Computed values

ZrV2O7 (space group Pa-3) | r²SCAN | crystallographic density D_x 2.86 g/cc | energy above the lowest-energy combination of other phases -35 meV atom⁻¹ | cohesive energy E_c 6.38 eV/atom [expt.: density = 3.0223 g/cm³ (cubic, ceramic, 300 K, XRD Rietveld refinement)]
triclinic SiAsS (space group P-1) | r²SCAN | magnetic moment 0.00 μ_B/atom
orthorhombic K3PdHg2 (space group Immm) | r²SCAN | ΔH_f -0.10 eV/atom
BaGeTeO6 (space group P-6c2) | r2SCAN+rVV10 | V/N 14.5 Å³ per atom
tetragonal Ba2AgScO4 (space group P4/mmm) | r²SCAN | rigidity modulus 36 GPa | Young's modulus E 95 GPa
half-Heusler LiZnP, neutral V_{Zn} defect | r²SCAN | change in net spin moment caused by a single vacancy 0.00 μB
orthorhombic FeCo2Si2 (space group Pmma) | r²SCAN (remark: the magnetic order is undecided) | magnetic moment 0.00 μ_B/atom
cubic Hf8C7 (space group Fm-3m) | r²SCAN | crystallographic density D_x 12.60 g/cc | energy above the lowest-energy combination of other phases 24 meV atom⁻¹ | cohesive energy E_c 7.97 eV/atom | total density of states (TDOS) at E_F 0.10 per eV per atom